Within PET-OMat-S+D3(BJ) (machine-learned potential), Ga4AlN5 (space group I-4m2, No. 119) (at 8 GPa) is found to have a mean lattice thermal conductivity at 300 K of 139.6 W/(m K), a lattice thermal conductivity across the c axis at 300 K of 159.3 W/(m K) and a mean lattice thermal conductivity at 300 K with a single isotope of each element of 158.3 W/(m K).
Within MN15, LiBaSb (space group P6_3/mmc, No. 194) is found to have a computed band gap of 2.30 eV.